First-principles data

According to PBEsol+DMFT, CrVF6 (space group R-3, #148) (using the CrMoF6 cell parameters) has a long-time d-shell moment in the paramagnet (maximum over sites) of 2.944 Bohr magnetons and a largest instantaneous d-shell magnetic moment of 3.018 Bohr magnetons.
At the PBEsol+DMFT level, WNb2O6 (space group C2, #5) (using the WTi2O6 cell parameters) shows a long-time d-shell moment in the paramagnet (maximum over sites) of 0.276 Bohr magnetons, a largest instantaneous d-shell magnetic moment of 1.476 Bohr magnetons and a quasiparticle mass enhancement of 1.204.
At the PBEsol+DMFT level, FeCo3Pt3 (space group R3m, #160) shows a long-time d-shell moment in the paramagnet (maximum over sites) of 2.339 Bohr magnetons and a largest instantaneous d-shell magnetic moment of 2.671 Bohr magnetons.
At the PBEsol+DMFT level, Cr5Ir (space group P4/mmm, #123) shows a long-time d-shell moment in the paramagnet (maximum over sites) of 0.415 Bohr magnetons, a largest instantaneous d-shell magnetic moment of 2.026 Bohr magnetons and a quasiparticle mass enhancement of 1.314.
At the PBEsol+DMFT level, W2Co3PtNi2 (space group Pmm2, #25) shows a long-time d-shell moment in the paramagnet (maximum over sites) of 0.124 Bohr magnetons, a largest instantaneous d-shell magnetic moment of 1.463 Bohr magnetons and a quasiparticle mass enhancement of 1.215.
At the PBEsol+DMFT level, Ti6Si2BC (space group C2/m, #12) shows a long-time d-shell moment in the paramagnet (maximum over sites) of 0.124 Bohr magnetons, a largest instantaneous d-shell magnetic moment of 1.601 Bohr magnetons and a quasiparticle mass enhancement of 1.145.
According to PBEsol+DMFT, V5MoFe4 (space group P4/mmm, #123) has a long-time d-shell moment in the paramagnet (maximum over sites) of 0.697 Bohr magnetons, a largest instantaneous d-shell magnetic moment of 1.877 Bohr magnetons and a quasiparticle mass enhancement of 1.713.
At the PBEsol+DMFT level, CrAu3 (space group Pm-3m, #221) ((001) biaxial strain, ε = -2%) shows a long-time d-shell moment in the paramagnet (maximum over sites) of 4.469 Bohr magnetons and a largest instantaneous d-shell magnetic moment of 4.532 Bohr magnetons.
At the PBEsol+DMFT level, RhCu5 (space group P2/m, #10) shows a long-time d-shell moment in the paramagnet (maximum over sites) of 0.160 Bohr magnetons, a largest instantaneous d-shell magnetic moment of 1.146 Bohr magnetons and a quasiparticle mass enhancement of 1.151.
At the PBEsol+DMFT level, Ti2MnFeIr2Al2 (space group P-4m2, #115) shows a long-time d-shell moment in the paramagnet (maximum over sites) of 1.064 Bohr magnetons, a largest instantaneous d-shell magnetic moment of 2.092 Bohr magnetons and a quasiparticle mass enhancement of 1.752.
At the PBEsol+DMFT level, ZrTi4Ir (space group C2/m, #12) ((001) biaxial strain, ε = +0.75%) shows a long-time d-shell moment in the paramagnet (maximum over sites) of 0.197 Bohr magnetons, a largest instantaneous d-shell magnetic moment of 1.663 Bohr magnetons and a quasiparticle mass enhancement of 1.185.
At the PBEsol+DMFT level, Ba3Fe2PbO9 (space group P-3m1, #164) shows a long-time d-shell moment in the paramagnet (maximum over sites) of 3.820 Bohr magnetons and a largest instantaneous d-shell magnetic moment of 3.973 Bohr magnetons.
At the PBEsol+DMFT level, FeMn5 (space group P4/mmm) (on the lattice of FeNi5) shows a long-time d-shell moment in the paramagnet (maximum over sites) of 0.703 Bohr magnetons, a largest instantaneous d-shell magnetic moment of 2.161 Bohr magnetons and a quasiparticle mass enhancement of 1.863.
At the PBEsol+DMFT level, PdGaCl6 (space group P-1) shows a long-time d-shell moment in the paramagnet (maximum over sites) of 0.626 Bohr magnetons and a largest instantaneous d-shell magnetic moment of 1.130 Bohr magnetons.
At the PBEsol+DMFT level, TiMoIr2Co4 (space group Amm2, #38) shows a long-time d-shell moment in the paramagnet (maximum over sites) of 0.305 Bohr magnetons, a largest instantaneous d-shell magnetic moment of 1.762 Bohr magnetons and a quasiparticle mass enhancement of 1.471.
According to PBEsol+DMFT, MnPd9Au2 (space group P4/mmm, #123) has a long-time d-shell moment in the paramagnet (maximum over sites) of 4.150 Bohr magnetons and a largest instantaneous d-shell magnetic moment of 4.227 Bohr magnetons.
At the PBEsol+DMFT level, CoPt3Ni2V3 (space group Imm2, #44) shows a long-time d-shell moment in the paramagnet (maximum over sites) of 0.570 Bohr magnetons, a largest instantaneous d-shell magnetic moment of 2.018 Bohr magnetons and a quasiparticle mass enhancement of 1.493.
At the PBEsol+DMFT level, Ni3P2 (space group P-4m2) shows a long-time d-shell moment in the paramagnet (maximum over sites) of 0.071 Bohr magnetons, a largest instantaneous d-shell magnetic moment of 1.019 Bohr magnetons and a quasiparticle mass enhancement of 1.214.
At the PBEsol+DMFT level, LuMn2Sn2 (space group I4/mmm, #139) ((100) in-plane biaxial strain of -4.5%, no out-of-plane cell relaxation) (remark: not the ground state) shows a long-time d-shell moment in the paramagnet (maximum over sites) of 2.661 Bohr magnetons and a largest instantaneous d-shell magnetic moment of 3.049 Bohr magnetons.
According to PBEsol+DMFT, Ge4RuP4 (space group P1) (-2.25% uniaxial strain along [100]) has a long-time d-shell moment in the paramagnet (maximum over sites) of 0.000 Bohr magnetons and a largest instantaneous d-shell magnetic moment of 1.353 Bohr magnetons.
At the PBEsol+DMFT level, SrCu2O3 (space group Cmmm, #65) (ε_[001] = +3%, uniaxial) shows a long-time d-shell moment in the paramagnet (maximum over sites) of 0.793 Bohr magnetons and a largest instantaneous d-shell magnetic moment of 0.920 Bohr magnetons.
According to PBEsol+DMFT, SrSc2TiO6 (space group P4/mmm) (on the lattice of SrSc2HfO6) has a long-time d-shell moment in the paramagnet (maximum over sites) of 0.000 Bohr magnetons and a largest instantaneous d-shell magnetic moment of 1.180 Bohr magnetons.
At the PBEsol+DMFT level, Pd2VMo2Se10 (space group P-3m1, #164) shows a long-time d-shell moment in the paramagnet (maximum over sites) of 1.169 Bohr magnetons, a largest instantaneous d-shell magnetic moment of 2.114 Bohr magnetons and a quasiparticle mass enhancement of 1.662.
According to PBEsol+DMFT, Rh2CoPtAl4 (space group R-3m, #166) ((0001) biaxial strain, ε = +1%) has a long-time d-shell moment in the paramagnet (maximum over sites) of 0.613 Bohr magnetons, a largest instantaneous d-shell magnetic moment of 1.418 Bohr magnetons and a quasiparticle mass enhancement of 1.654.